Computed values

* C18H15ClN2O2 (P-1): r2SCAN+rVV10 Bader partial charge averaged over C sites 0.22 e, Bader partial charge averaged over H sites 0.09 e, Bader partial charge averaged over O sites -1.23 e, Bader partial charge averaged over N sites -1.28 e, Bader partial charge averaged over Cl sites -0.23 e
* ordered BaIn1.5Ga2.5 (P-4m2, No. 115): r²SCAN Bader partial charge averaged over Ba sites 1.24 e, Bader partial charge averaged over In sites -0.27 e, Bader partial charge averaged over Ga sites -0.33 e
* Sr2Ag2SeSF2 (P4mm, No. 99): r²SCAN Bader partial charge averaged over Ag sites 0.27 e, Bader partial charge averaged over Sr sites 1.64 e, Bader partial charge averaged over Se sites -1.01 e, Bader partial charge averaged over S sites -1.08 e, Bader partial charge averaged over F sites -0.86 e
* Li5Mn6O12 (P1, No. 1): r2SCAN+U Bader partial charge averaged over Li sites 0.91 e, Bader partial charge averaged over Mn sites 1.81 e, Bader partial charge averaged over O sites -1.28 e